Simulation summary

Mo$_2$O$_3$ (space group #167), temperature: 300; HSE (remark: without scattering by electrons); κ$_{ph}$ at 300 K along the most thermally conductive direction, from the BTE at the HSE06 level 59.28 W/m·K; average isotopically pure lattice thermal conductivity at 300 K (BTE, HSE06) 54.75 W/m·K; lattice thermal conductivity along the a axis at 300 K from the Boltzmann transport equation with HSE06 42.82 W/m·K; HSE06-BTE κ$_l$ ∥ b at 300 K 42.82 W/m·K; c-axis κ$_l$ at T = 300 K obtained by solving the BTE at the HSE06 level 59.28 W/m·K
Al$_2$GeS (space group #122), temperature: 300; HSE; κ$_{ph}$ at 300 K along the most thermally conductive direction, from the BTE at the HSE06 level 16.48 W/m·K; average isotopically pure lattice thermal conductivity at 300 K (BTE, HSE06) 16.81 W/m·K; relative weight of the four-phonon channel in the scattering of phonons that carry heat, from HSE06-based Boltzmann transport at 300 K 7.2 %; phonon mean free path at 50% cumulative lattice thermal conductivity at 300 K (BTE, HSE06) 164.0 nm; lattice thermal conductivity along the a axis at 300 K from the Boltzmann transport equation with HSE06 15.95 W/m·K; HSE06-BTE κ$_l$ ∥ b at 300 K 15.95 W/m·K